Calculated properties

formula  symmetry  system  theory  remark  result
Nb7Ni6 μ phase  -  external pressure of 20 GPa  PBEsol  -  cell volume per atom 13.0 Å^3/atom
monoclinic C4Cl2F6Te  C2/c, #15  -  optB88-vdW  -  computed smallest direct gap 2.974 eV
NaN3  R-3m  -  HSE06  -  electron effective mass 1.36 m0
triclinic ordered KSbS0.5Se1.5  P1, #1  -  HSE06  -  electron effective mass 0.45 m0
tetragonal TiCoNiAl  P4_222, #93  -  LDA  doubtful: it includes the strain energy of another functional's geometry  E_form -0.57 eV/atom
orthorhombic WIrCo2  Cmcm, #63  -0.8% (010) biaxial strain  PBEsol  -  cell length a 5.250 Å; b-axis length 8.998 Å; length of lattice vector c 4.117 Å; mass density 16.87 g/cm³; mean nearest-neighbor separation 2.517 Å; shortest center-to-vertex distance in the W coordination polyhedron 2.524 Å
monoclinic HfV3O8  C2/m, #12  -  LDA  -  magnetization M 0.24 μB/atom
tetragonal PdNiSi  P4/nmm, #129  -  WC  doubtful: it includes the strain energy of another functional's geometry  E_form -0.70 eV/atom